Formula  Case  Functional  Result
Te-doped tetragonal ZrO2 (P42/nmc) with 6.25% of the cation sites substituted  zero external stress, random alloy modelled by one Zr30Te2O64 SQS  r²SCAN+rVV10  effective coordination number of Te 4.4; mean Te bond length 2.057 Å; effective coordination number of Zr 6.5; mean Zr bond length 2.150 Å; effective coordination number of O 3.2; mean O bond length 2.146 Å
monoclinic (P21/c) HfO2 with Te on 3.12% of the cation sites  stress-free, one quasi-random Hf31TeO64 cell  r²SCAN+rVV10  effective coordination number of Te 4.3; mean Te bond length 2.044 Å; effective coordination number of Hf 6.7; mean Hf bond length 2.127 Å; effective coordination number of O 3.4; mean O bond length 2.127 Å
tellurium-doped Hf0.5Zr0.5O2, antipolar orthorhombic phase (Pbca), dopant concentration 3.12% of cation sites  zero external stress, random alloy modelled by one Zr16Hf15TeO64 SQS  r²SCAN+rVV10  effective coordination number of Te 4.7; mean Te bond length 2.087 Å; effective coordination number of Hf 6.9; mean Hf bond length 2.137 Å; effective coordination number of Zr 6.8; mean Zr bond length 2.149 Å
monoclinic (P21/c) HfO2 with Te on 6.25% of the cation sites  stress-free, one quasi-random Hf30Te2O64 cell  r²SCAN+rVV10  effective coordination number of Te 4.1; mean Te bond length 2.029 Å; effective coordination number of Hf 6.8; mean Hf bond length 2.129 Å; effective coordination number of O 3.4; mean O bond length 2.127 Å